Simulation summary

Formula	Space group	System	Method	Remark	Result
Ge8Se7S	P-1, triclinic	(001) surface	band alignment in G0W0 (on r2SCAN's bands)	-	quasiparticle ionisation energy (IE) from G_0W_0 5.52 eV; depth of the G0W0 quasiparticle conduction band edge below the vacuum level 3.89 eV; CBM energy above the H⁺/H₂ redox level at pH 7 (G₀W₀) 0.14 eV; G0W0 driving force for oxygen evolution at pH 7 0.26 eV; G₀W₀ minimum band-edge margin for overall water splitting at neutral pH on the lowest-energy surface 0.14 eV
AlSbO4	I4_1md, tetragonal	(100) surface	band alignment in G0W0 (on r2SCAN's bands)	-	quasiparticle ionisation energy (IE) from G_0W_0 9.84 eV; electron affinity χ of the lowest-energy surface from G_0W_0 5.42 eV
SnMoO4F2	P-1, triclinic	(100) surface	band alignment in G0W0 (on r2SCAN's bands)	-	quasiparticle ionisation energy (IE) from G_0W_0 10.58 eV; electron affinity χ of the lowest-energy surface from G_0W_0 5.60 eV
GaSbO4	P-42_1m, tetragonal	(110) surface	band alignment in G0W0 (on r2SCAN's bands)	-	quasiparticle ionisation energy (IE) from G_0W_0 9.68 eV; electron affinity χ of the lowest-energy surface from G_0W_0 5.99 eV
HoSbO4	P-1, triclinic	(001) surface	band alignment in G0W0 (on r2SCAN's bands)	4f levels left out	quasiparticle ionisation energy (IE) from G_0W_0 7.47 eV; electron affinity χ of the lowest-energy surface from G_0W_0 2.49 eV
Cs2LiSiSe	P-42m, tetragonal	(001) surface	band alignment in G0W0 (on r2SCAN's bands)	-	quasiparticle ionisation energy (IE) from G_0W_0 2.27 eV; electron affinity χ of the lowest-energy surface from G_0W_0 -0.27 eV
Ge2Se3S	P2, monoclinic	(010) surface	G₀W₀@r2SCAN, with the vacuum from r2SCAN	about 0.5 eV more on a face of like energy	quasiparticle ionisation energy (IE) from G_0W_0 6.59 eV; depth of the G0W0 quasiparticle conduction band edge below the vacuum level 4.32 eV
PbCdTeO6	P312, trigonal	(0001) surface, atoms: as cut	band alignment in G0W0 (on r2SCAN's bands)	-	quasiparticle ionisation energy (IE) from G_0W_0 6.29 eV; depth of the G0W0 quasiparticle conduction band edge below the vacuum level 3.85 eV
LiGeSeS	P1, triclinic	(111) surface, against: water	band alignment in G0W0 (on r2SCAN's bands)	a learned potential puts a cut that couldn't be used 0.14 J/m² lower	quasiparticle ionisation energy (IE) from G_0W_0 6.32 eV; depth of the G0W0 quasiparticle conduction band edge below the vacuum level 3.50 eV; CBM energy above the H⁺/H₂ redox level at pH 7 (G₀W₀) 0.52 eV; G0W0 driving force for oxygen evolution at pH 7 1.07 eV; G₀W₀ minimum band-edge margin for overall water splitting at neutral pH on the lowest-energy surface 0.52 eV
TmMgScCS2	P3m1, trigonal	(01-12) surface, against: TiO2	G₀W₀@r2SCAN, with the vacuum from r2SCAN	4f levels left out	quasiparticle ionisation energy (IE) from G_0W_0 4.87 eV; depth of the G0W0 quasiparticle conduction band edge below the vacuum level 3.45 eV
GeAs2O7	P-1, triclinic	(-141) surface	band alignment in G0W0 (on r2SCAN's bands)	-	quasiparticle ionisation energy (IE) from G_0W_0 11.90 eV; electron affinity χ of the lowest-energy surface from G_0W_0 5.96 eV
ScRhTe	F-43m, cubic	(110) surface	band alignment in G0W0 (on r2SCAN's bands)	-	quasiparticle ionisation energy (IE) from G_0W_0 3.90 eV
Tl4Al2SiTe2S5	P-1	(10-2) surface	band alignment in G0W0 (on r2SCAN's bands)	-	quasiparticle ionisation energy (IE) from G_0W_0 5.06 eV; electron affinity χ of the lowest-energy surface from G_0W_0 3.48 eV
CsNdTe2	R-3m, rhombohedral	(10-14) surface	band alignment in G0W0 (on r2SCAN's bands)	4f levels left out	quasiparticle ionisation energy (IE) from G_0W_0 5.36 eV; electron affinity χ of the lowest-energy surface from G_0W_0 2.86 eV
InGa2AlO6	Pna2_1, orthorhombic	(010) surface	band alignment in G0W0 (on r2SCAN's bands)	-	quasiparticle ionisation energy (IE) from G_0W_0 9.77 eV; electron affinity χ of the lowest-energy surface from G_0W_0 4.83 eV
SrNdGaO4	Pna2_1, orthorhombic	(100) surface, against: CdTe	G₀W₀@r2SCAN, with the vacuum from r2SCAN	4f levels left out	quasiparticle ionisation energy (IE) from G_0W_0 5.86 eV; depth of the G0W0 quasiparticle conduction band edge below the vacuum level -0.24 eV